Calculated properties

Ti₂Si (I4/mcm, No. 140), isolated Y impurity
functional: r²SCAN
dissolution energy of yttrium: 1.70 eV
enthalpy of dissolution per Y atom at saturation: 1.79 eV
Y impurity relaxation volume Ω_rel: 11.8 Å3

KAg₃Te₂ (P1̄, No. 2)
functional: r²SCAN+rVV10
magnetic moment per atom: 0.0 Bohr magnetons per atom

HfZr₂N₃ (P3̄m1, No. 164), isolated In impurity
functional: r²SCAN
heat of solution of indium on the hafnium sublattice: 2.19 eV
solution energy of In on the Hf site at saturation: 2.19 eV
change in supercell volume on replacing one hafnium atom with indium: 2.7 Å3

neodymium formate (R3m, No. 160)
functional: r²SCAN+rVV10
remark: 4f moments left out
magnetic moment per atom: 0.0 Bohr magnetons per atom

(112) Pt₅TlSi surface (P4/mmm, No. 123)
functional: r²SCAN
surface energy σ: 1.4 J/m2

(110) ZrNbO₄F surface (Cc, No. 9)
functional: r²SCAN
surface energy σ: 0.9 J/m2

Sr₇Al₁₂MoO₂₄Se₂ (Cm, No. 8)
functional: r²SCAN
formation energy from the elements: -3.1 eV/atom

Bi₃TeS₆ (P2₁/m, No. 11)
functional: r²SCAN+rVV10
crystallographic density Dx: 6.08 g/cm^3
energy above the convex hull of competing phases: 24 meV/atom
energy of cohesion: 3.18 eV/atom
DOS at EF: 0.12 per eV per atom